Li5Ni2O2F5 (I4/mmm) by r²SCAN+U => largest atomic magnetic moment 1.66 Bohr magnetons, saturation magnetic polarisation J_s 0.00 T, energy by which FM order is favored over the best competing order -82 meV per magnetic atom
Bi2Ta3S6 (P6_3/mcm, #193) by r2SCAN => spin polarization P of the electric current (P < 0 for minority spin) 0.00 %, ω_p,min over all directions 2.35 eV, largest principal plasma frequency 2.54 eV, ρ_0λ 35.8 10⁻¹⁶ Ω m², resistivity × electron MFP, best axis 30.3 10⁻¹⁶ Ω m², highest ρλ among the transport axes 56.7 10⁻¹⁶ Ω m²
osmium (P6_3/mmc, #194) by r2SCAN => inverse absorption coefficient α⁻¹ at 30.4 nm from time-dependent density functional theory 22.1 nm, inverse absorption coefficient α⁻¹ at 58.4 nm from time-dependent density functional theory 3.4 nm, reflectance at a wavelength of 30.4 nm from time-dependent density functional theory 1.68 %, reflectance at a wavelength of 58.4 nm from time-dependent density functional theory 43.9 %
Y3BeGe2 (Pnma, #62) by r²SCAN+rVV10 (remark: the magnetic order is undecided) => largest atomic magnetic moment 0.12 Bohr magnetons, saturation magnetic polarisation J_s 0.09 T, absolute DOS spin polarization at E_F 78 %